{"compound": "BiFe2CoO6", "space_group": "P21/c", "method": "PBE+U", "formation energy [eV/atom]": -1.40}
{"compound": "W2ReO9", "space_group": "Cmmm", "method": "DFT (PBEsol)", "formation energy [eV/atom]": -2.00}
{"compound": "Pb2Hf2N3F3", "space_group": "Pmmm", "method": "DFT (PBE)", "formation energy [eV/atom]": -1.49}
{"compound": "B1 zirconium monocarbide", "method": "DFT (PBEsol)", "formation energy [eV/atom]": -0.95, "experiment": "formation enthalpy = -47 kcal/mol (single crystal, 298.15 K)"}
{"compound": "CrMoN2", "space_group": "Cc", "method": "DFT (PBE)", "remark": "doubtful", "formation energy [eV/atom]": -0.44}
{"compound": "TiVCN", "space_group": "R3m", "method": "rev-vdW-DF2", "formation energy [eV/atom]": -1.17}
{"compound": "Zr3SiGe2O12", "space_group": "P2", "method": "DFT (PBEsol)", "remark": "doubtful: it includes the strain energy of another functional's geometry", "formation energy [eV/atom]": -2.59}
{"compound": "SrGa2Al2", "space_group": "Imm2", "method": "DFT (r2SCAN)", "remark": "doubtful: it includes the strain energy of another functional's geometry", "formation energy [eV/atom]": -0.37}
{"compound": "Hf2Zr2S7Se", "space_group": "Cm", "method": "PBE+rVV10L", "remark": "doubtful: it includes the strain energy of another functional's geometry", "formation energy [eV/atom]": -1.58}
{"compound": "CsLuScCAs", "space_group": "P42mc", "method": "DFT (PBE)", "remark": "doubtful: it includes the strain energy of another functional's geometry", "formation energy [eV/atom]": -0.41}
{"compound": "TaHfC2", "space_group": "P4/mmm", "method": "PET-OMat-S (machine-learned potential)", "formation energy [eV/atom]": -0.85}
{"compound": "K2Cr2MnO7", "space_group": "P21", "method": "PBE+U", "formation energy [eV/atom]": -1.99}
{"compound": "CsRbGe2Br6", "space_group": "Pm", "method": "DFT (LDA)", "remark": "doubtful: it includes the strain energy of another functional's geometry", "formation energy [eV/atom]": -1.30}
{"compound": "Mg2AgGe", "space_group": "F-43m", "method": "rSCAN", "formation energy [eV/atom]": 0.07}
{"compound": "Hf2NSe", "space_group": "Pmm2", "method": "MACE-MPA-0 (machine-learned potential)", "formation energy [eV/atom]": -1.08}
{"compound": "CoNiCu", "space_group": "Imm2", "method": "SevenNet-l3i5 (machine-learned potential)", "formation energy [eV/atom]": 0.07}